Calculated properties

DFT-LDA run on wurtzite-type AlN containing O at 6.25% of anion sites and charge-balancing cation vacancies at 2.08% of cation sites, (0001)-oriented film, +3% biaxial strain, Al₄₇N₄₅O₃ supercell (remark: not checked against measurements) finished: a-axis lattice constant = 3.182 Å, lattice constant c = 4.828 Å
DFT (PBEsol) run on rock salt Ga0.75Sc0.25N with Lu on 8.33% of the cation sites, stress-free, one quasi-random Ga32Sc12Lu4N48 cell (remark: not checked against measurements) finished: a-axis lattice constant = 4.341 Å
DFT-LDA run on rock salt GaN with Zn on 8.33% of the cation sites and Ti on 8.33% of the cation sites, stress-free, one quasi-random Ga40Zn4Ti4N48 cell (remark: not checked against measurements) finished: a-axis lattice constant = 4.194 Å
DFT-LDA run on anatase TiO₂ supercell of 8 formula units with 1 Al and 1 Sb substituting for Ti, lowest-energy arrangement identified, zero stress, space group P4̄2m, ideal anatase cell setting with a ≤ b (remark: not checked against measurements) finished: a-axis lattice constant = 3.734 Å, unit-cell dimension b = 3.734 Å, lattice parameter c = 9.592 Å, volume per f.u. = 33.43 Å^3
DFT (PBEsol) run on zinc blende Al0.75Sc0.25N with B on 12.5% of the cation sites, stress-free, one quasi-random Al30Sc12B6N48 cell (remark: not checked against measurements) finished: a-axis lattice constant = 4.429 Å
HSE06 hybrid DFT run on Si-doped o-HfO₂ (Pca2₁) at 12.5% of the cation sites, with the dopants layered in successive adjacent cation planes perpendicular to a, relaxed lattice, Hf₂₈Si₄O₆₄ simulation cell (remark: not checked against measurements) finished: a-axis lattice constant = 5.192 Å, cell length b = 4.986 Å, lattice constant c = 5.038 Å
r2SCAN+rVV10 run on Ca-V codoped zincblende AlN with 4.17% and 2.08% of the cations replaced, respectively, zero pressure, one Al₄₅Ca₂VN₄₈ SQS (remark: not checked against measurements) finished: a-axis lattice constant = 4.403 Å
HSE06 hybrid DFT run on polar Pca2₁ Hf₀.₅Zr₀.₅O₂ containing Cd on 3.12% of cation sites together with compensating O-site vacancies on 1.56% of O sites, zero pressure, one Zr₁₆Hf₁₅CdO₆₃ SQS (remark: not checked against measurements) finished: a-axis lattice constant = 5.257 Å, cell length b = 5.048 Å, lattice constant c = 5.091 Å
DFT-LDA run on silicon-doped wurtzite Al₀.₇₅Sc₀.₂₅N (6.25% of the cation sites) with 2.08% compensating cation vacancies, (0001) film, -3% biaxial strain, one Al₃₂Sc₁₂Si₃N₄₈ SQS (remark: not checked against measurements) finished: a-axis lattice constant = 3.098 Å, lattice constant c = 5.088 Å
r2SCAN+rVV10 run on wurtzite ZnO alloyed with Na and Y at 8.33% and 8.33% of the cation sites, respectively, zero pressure, one Zn₄₀Na₄Y₄O₄₈ SQS (remark: not checked against measurements) finished: a-axis lattice constant = 3.311 Å, lattice constant c = 5.195 Å
RPBE run on LuSi (space group Cmcm, no. 63), axis convention c < a < b finished: cell parameter a = 4.189 Å, unit cell dimension b = 10.364 Å, lattice parameter c = 3.787 Å [experiment: a = 4.15, c = 3.75 Å (on the paper's own axes)]
DFT (PBEsol) run on polar Pca2₁ phase of HfO₂ with 6.25 cat.% Ce, (111) film, 0% biaxial strain, one Hf₃₀Ce₂O₆₄ SQS (remark: not checked against measurements) finished: a-axis lattice constant = 5.244 Å, cell length b = 5.050 Å, lattice constant c = 5.074 Å
DFT (PBEsol) run on hafnium-doped wurtzite Al₀.₇₅Sc₀.₂₅N (6.25% of the cation sites) with 2.08% compensating cation vacancies, (0001) film, +1% biaxial strain, one Al₃₂Sc₁₂Hf₃N₄₈ SQS (remark: not checked against measurements) finished: a-axis lattice constant = 3.315 Å, lattice constant c = 4.834 Å
DFT (PBEsol) run on AlAs finished: cell parameter a = 5.682 Å [experiment: a = 5.66 Å (zincblende, 291 K)]
r2SCAN+rVV10 run on Al₀.₆₇Sc₀.₃₃N:Ga (8.33 cat%), layered hexagonal structure with the layers fixed flat, lattice-matched in plane to wurtzite (0001), biaxially strained by +2%, one SQS supercell (Al₂₈Sc₁₆Ga₄N₄₈) (remark: not checked against measurements) finished: a-axis lattice constant = 3.331 Å, lattice constant c = 4.432 Å
DFT-LDA run on Gd-doped wurtzite GaN with Gd on 16.7% of cation sites, (0001) film, -1% biaxial strain, one Ga₄₀Gd₈N₄₈ SQS (remark: not checked against measurements) finished: a-axis lattice constant = 3.230 Å, lattice constant c = 5.265 Å